{"compound": "monoclinic ZrO₂", "system": "Si_{Zr}–Hf_{Zr} center, charge -1, spin 1/2, about C1 symmetry, nucleus: Zr with 7 O at 2.03 to 2.31 Å, 2.93 Å from the atom with the most spin", "method": "PBEsol on HSE06 geometries", "remark": "the isotropic part lacks core polarization", "⁹¹Zr anisotropic hyperfine coupling constant b (A∥ = a + 2b) [MHz]": -0.77}
{"compound": "o-HfO₂", "space_group": "Pca2₁", "system": "Oᵢ–Ti_{Hf} center, charge +2, at a 3-fold site of O, C1 symmetry, local vibrational mode: the 2nd highest of 2, mainly a stretch of O-O", "method": "PBEsol at r2SCAN's lattice", "remark": "its lab check passed, but had no case like this", "mode frequency (harmonic) [cm⁻¹]": 866}
{"compound": "α-cristobalite SiO2(101) with 4.9 single silanols per nm²", "system": "band of the bend of OH bonded to Hf and Si (mixed with the Hf-O stretch of OH bonded to Hf; the lower in wavenumber of 2 such; one mode per cell) at the reacting site after the step Hf-O-H* + InMe3 → Hf-O-InMe2* + CH4 (earlier: HfCl4 binds at O-H and loses Cl as HCl, then H2O replaces the grafted group's Cl with OH, releasing HCl (three times)), 1.6 nm² cell", "method": "r2SCAN+rVV10", "remark": "such values missed their lab check in r2SCAN+rVV10; the product may have lower forms; less sure, as it couples to atoms that were held", "harmonic normal-mode frequency [cm⁻¹]": 568}
{"compound": "reaction Ru(dmbd)(CO)3* → Ru(CO)3* + dmbd* on Al-terminated RuAl(100) precovered with 1.9 CH3CH(CH2)CH3 per nm²", "system": "1.61 nm² cell, dmbd: 2,3-dimethylbutadiene", "method": "harmonic transition-state theory on rev-vdW-DF2", "remark": "this method missed its lab check on clean surfaces' barriers; any barrier to entering the layer is left out; DFT didn't follow the whole path; may be too fast, as any rise to the separated fragments isn't counted", "base-10 logarithm of the reaction probability per incident gas molecule at 300 °C, if not blocked by the layer": 0.0}
{"compound": "bare C54-TiSi2(001)", "system": "Ti atom (bonded to 4 N, and to 2 Si of the surface) of intact adsorbed Ti(NMe2)4, coverage 0.64 per nm²", "method": "r2SCAN+rVV10", "remark": "the thin slab distorts; the surface is metastable, as it has a lower form; partly dissociated, with a bond stretched by over 18%", "shortest Ti-N bond distance [Å]": 1.96, "maximum Ti–N bond length [Å]": 2.33, "shortest Ti–Si bond length to the surface [Å]": 2.70, "longest Ti–Si bond length to the surface [Å]": 2.73, "z coordinate relative to the highest non-hydrogen atom of the slab without adsorbate [Å]": 2.3}
{"compound": "wurtzite GaN", "system": "Zn_{Ga}–Mg_{Ga} center, charge -1, spin 1/2, about C1 symmetry, nucleus: Ga with 4 N at 1.92 to 1.95 Å, 1.92 Å from the atom with the most spin, mean of 2 alike", "method": "r2SCAN on HSE06 geometries", "net unpaired spin inside the atomic Voronoi polyhedron [electrons]": -0.005}
{"compound": "bare silicon (001) surface with a 2×1 reconstruction", "system": "gain peak (mostly the scissor of BH2 bonded to Si and Sn) in the infrared difference spectrum (after less before, reacting groups only, field normal to the surface, 20 cm-1 line width) of the step BH3(g) → BH2* + H* (at the two atoms of one dimer (bare Si and bare Sn)), supercell cross-section 2.4 nm²", "method": "r2SCAN+rVV10", "remark": "the product may have lower forms", "harmonic normal-mode frequency [cm⁻¹]": 1063}
{"compound": "Ge(100)-(2×1):H,SH (one of each per dimer, SH at the same end of every dimer in a row)", "system": "band of the bend of GeH bonded to three Ge (2 modes per cell) at the reacting site after the step S-H* + MoO2Cl2 → S-MoO2Cl* + HCl, supercell cross-section 1.3 nm²", "method": "rev-vdW-DF2", "remark": "the product may have lower forms", "mean harmonic wavenumber weighted by IR intensity [cm⁻¹]": 522}
{"compound": "amorphous Ga-Zn-O with Ga:Zn = 5:1", "system": "H atom (neighbours Ga at 1.61 Å (which has 3 O), Zn at 1.73 Å (3 O); nearest O at 2.39 and 2.66 Å) at an O vacancy holding two H (charge 0; as two H on metals; the missing O was bonded to 2 Ga and 1 Zn; nearest metals Ga at 1.7 Å, Ga at 1.9 Å, Zn at 2.0 Å, Ga at 3.0 Å and Ga at 3.2 Å)", "method": "HSE06 on r2SCAN geometries", "remark": "such values missed their lab check, which had only other elements; a learned potential made the glass", "²H quadrupole coupling C_Q (eQV_zz/h) [MHz]": 0.103, "electric-field-gradient (EFG) asymmetry η": 0.04}
{"compound": "amorphous Ga-Zn-O with Ga:Zn = 1:5", "system": "O atom (neighbours Ga at 1.87 Å (which has 4 O), Zn at 1.91 Å (4 O), Zn at 2.02 Å (5 O); 2.56 Å from the defect) at an O vacancy with one H 2.5 Å away (charge -1; as H on metal; the missing O was bonded to 1 Ga and 3 Zn; the metals nearest to the vacant site are Ga at 1.6 Å, Zn at 1.6 Å, Zn at 1.7 Å, Zn at 2.5 Å and Ga at 3.2 Å)", "method": "r2SCAN ΔSCF", "remark": "not checked against measurements; a learned potential made the glass; metals trap two of the electrons, and in HSE06 such forms are almost never as stable as charge +1; without the cell's charged background, about 0.2 eV higher per unit of positive charge", "O 1s XPS binding energy shift vs. the mean over O atoms in the defect-free film [eV]": -1.16}
{"compound": "Pca2₁ ZrO₂ with Si on 3.12% and Sn on 3.12% of the cation sites", "system": "zero pressure, one Zr₃₀SiSnO₆₄ SQS", "method": "DFT (LDA)", "remark": "not checked against measurements", "bulk modulus (Voigt–Reuss–Hill average) [GPa]": 204, "shear modulus (Voigt–Reuss–Hill average) [GPa]": 99}
{"compound": "4H-SiC", "space_group": "P63mc", "system": "vanadium (V, which isn't a vacancy) on Si's site next to a vacancy of C, 4H polytype, charge -2, spin 1/2, on the hexagonal site of C and the quasi-cubic site of Si, about Cs symmetry, nucleus: V with 3 C at 2.12 to 2.26 Å and 3 Si at 2.49 to 2.59 Å, part of the defect and with the most spin", "method": "hybrid DFT (HSE06)", "remark": "not checked against measurements", "quadrupole coupling constant e²qQ/h for ⁵¹V [MHz]": 6.68, "EFG asymmetry (V_xx − V_yy)/V_zz": 0.67}
{"compound": "β-Si₃N₄", "space_group": "P6₃/m", "system": "point defect H_{N}, Wyckoff 2c N site on the threefold axis, charge state -2, H displaced off the site like an interstitial next to a vacancy, without free-carrier scattering, defect density 1×10^20 cm^-3", "method": "HSE06 (partly with r2SCAN force constants) + T-matrix and Boltzmann transport", "remark": "the same calculation in r2SCAN missed its lab check on dopants that give free carriers; the defect's scattering is probably a little low; this method makes the pure crystal's conductivity far too high; rough, as an atom is too loosely held to be harmonic", "mean phonon-defect scattering rate at 2 THz (force-constant perturbation only) [ns⁻¹]": 1.7, "mean phonon-defect scattering rate at 3 THz (force-constant perturbation only) [ns⁻¹]": 22, "mean phonon-defect scattering rate at 4 THz (force-constant perturbation only) [ns⁻¹]": 170, "mean phonon-defect scattering rate at 6 THz (force-constant perturbation only) [ns⁻¹]": 110, "mean phonon-defect scattering rate at 8 THz (force-constant perturbation only) [ns⁻¹]": 140, "mean phonon-defect scattering rate at 12 THz (force-constant perturbation only) [ns⁻¹]": 140}
{"compound": "Ta(NMe2)5 adsorbed on bare Al(111)", "system": "coverage 0.91 per nm², intact", "method": "r2SCAN+rVV10", "adsorption-induced work function change [eV]": -0.67}
{"compound": "ligand-exchange pathway from SiF₄ + SiH(CH₃)₃ to SiHF₃ + SiF(CH₃)₃ in the gas phase", "method": "transition-state theory with Eckart tunneling on PBE0-D3(BJ)//ωB97X-D3(BJ)", "remark": "not checked against measurements", "base-10 logarithm of the limiting high-pressure rate constant k_∞ in cm³ molecule⁻¹ s⁻¹ at 100 °C": -33.5, "base-10 logarithm of the limiting high-pressure rate constant k_∞ in cm³ molecule⁻¹ s⁻¹ at 200 °C": -29.4, "base-10 logarithm of the limiting high-pressure rate constant k_∞ in cm³ molecule⁻¹ s⁻¹ at 300 °C": -26.7, "base-10 logarithm of the limiting high-pressure rate constant k_∞ in cm³ molecule⁻¹ s⁻¹ at 400 °C": -24.8}
{"compound": "Rh(CH₂CHCH₂)(CH₂CHCH)* → Rh(CH₂CHCH₂)* + CH₂CHCH* over RhAl(110) terminated by Al and Rh, I precoverage 3.0 nm⁻²", "system": "cell cross-section 1.01 nm^2", "method": "r2SCAN+rVV10//rev-vdW-DF2", "remark": "the same calculation in rev-vdW-DF2 missed its lab check on clean surfaces' barriers; the barrier may be too high, as the path starts above the reactants' lowest state; the saddle has no imaginary mode on a rigid slab; the barrier may be too low, as DFT didn't follow the whole path", "forward barrier E_a,fwd, referenced to the adsorbed reactant [eV]": 1.60, "reverse reaction barrier with respect to separately adsorbed products [eV]": 1.46}
{"compound": "amorphous Ga₂O₃ (a-Ga₂O₃)", "system": "Ga atom (bonded to 4 O; to 5 O without the defect; 3.94 Å from the defect) at an O vacancy with one H 3.0 Å away (charge -1; as H on metal; the missing O was bonded to 3 Ga; the metals nearest to the vacant site are Ga at 1.0 Å, Ga at 1.8 Å, Ga at 2.5 Å, Ga at 3.0 Å and Ga at 3.2 Å)", "method": "HSE06 on r2SCAN geometries", "remark": "such values missed their lab check; a learned potential made the glass; metals trap two of the electrons; includes a lasting rearrangement of the glass", "quadrupole interaction constant C_Q of the ⁷¹Ga nucleus [MHz]": 16.4}
{"compound": "anatase TiO₂", "space_group": "I4₁/amd", "system": "vanadium incorporated on the titanium sublattice, total magnetization (μB): 1 for q = +2, 0 for q = +1", "method": "r2SCAN + one-dimensional multiphonon theory with HSE06 coupling", "remark": "the same atoms are lower as another defect; one charge would lose its carrier to a band; other routes probably dominate; such values missed their lab check badly, and real capture can be far faster", "electron capture cross-section σ_n at 300 K via direct multiphonon emission, defect charge q = +2 before capture [cm²]": 1.1e-18}
{"compound": "Ta_W in free-standing monolayer 2H-WS₂ under 2% biaxial compressive strain", "method": "dielectric-dependent range-separated hybrid r2SCAN", "remark": "depends on the cell's size; such values missed their lab check", "acceptor level (1-/0) above E_v [eV]": 0.92, "acceptor level (1-/0) below E_c [eV]": 2.21, "ε(0/-1) vs. vacuum [eV]": -5.44}
{"compound": "amorphous In-Ga oxide (In:Ga = 1:2)", "system": "O atom (bonded to 3 In and 1 Ga; 2.58 Å from the defect) at an O vacancy (charge 0; the missing O was bonded to 1 In and 2 Ga; nearest metals Ga at 1.5 Å, In at 1.9 Å, Ga at 2.4 Å, In at 3.2 Å and Ga at 3.6 Å)", "method": "DFT (r2SCAN)", "remark": "such values missed their lab check; a learned potential made the glass", "¹⁷O quadrupolar coupling constant C_Q [MHz]": 3.75, "electric-field-gradient (EFG) asymmetry η": 0.74}
{"compound": "ordered Hf₀.₅Zr₀.₅O₂", "space_group": "Pc", "system": "point defect N_{O}, on the O site with 2 Hf + 2 Zr neighbours at a mean 2.19 Å, and after electron capture on the O site with 2 Hf + 2 Zr neighbours at a mean 2.19 Å, net spin 0 μB at charge +5 and 1 μB at charge +4, metastable at charge +4", "method": "HISS", "remark": "it has rearranged away from the named sites; one charge is never the lowest (negative U); an unsure charge correction; a lower structure may be missing; such values missed their lab check", "classical (Franck-Condon) emission energy for radiative electron capture at charge +5 [eV]": 0.58, "vertical optical ionization energy, electron to the conduction band, initial charge state +4 [eV]": 3.44}
{"compound": "non-crystalline La₂O₃", "system": "reaction La-O + NH3 → La-NH2 + H-O of one molecule with one La-O bond, one site picked for a low TS, d(La–O) = 2.55 Å, CN(attacked La) = 6 O, CN(leaving O) = 4 La, ∠La–O–La = 89°, 94°, 122° to the bond", "method": "rev-vdW-DF2 on r2SCAN+rVV10 geometries", "remark": "barely checked against measurements; a learned potential made the glass; other bonds change too; probably about 0.2 eV too low, to judge by coupled cluster on molecules; the search is unsure in glasses with a metal; the attacked bond doesn't fully break", "E_TS (vs. free gas + empty glass) [eV]": 0.08}
{"compound": "gaseous AlMe3(C2H4)", "system": "name: (ethylene)trimethylaluminium", "method": "binary-encounter-Bethe (BEB) theory on G0W0 levels//ωB97X-D3(BJ)", "remark": "not checked against measurements", "Maxwellian electron-impact ionization rate coefficient at T_e = 2 eV [m³/s]": 5e-16, "Maxwellian electron-impact ionization rate coefficient at T_e = 3 eV [m³/s]": 4.1e-15, "Maxwellian electron-impact ionization rate coefficient at T_e = 5 eV [m³/s]": 2.7e-14, "Maxwellian electron-impact ionization rate coefficient at T_e = 10 eV [m³/s]": 1.4e-13}
{"compound": "Ru(10-10) with 1.1 F per nm² on its terrace", "system": "etch step *RuO2 + *F → RuO2F(g) (the Ru is an adatom, and takes F from the terrace), 0.92 nm² cell", "method": "RPBE//r2SCAN+rVV10", "remark": "not checked against measurements; its electronic state is in doubt; r2SCAN+rVV10's magnetism here may be an artefact; the open-shell product is less sure", "energy change of reaction through to fully separated products [eV]": 4.83, "energy of the desorbed gaseous product relative to its adsorbed state [eV]": 4.45}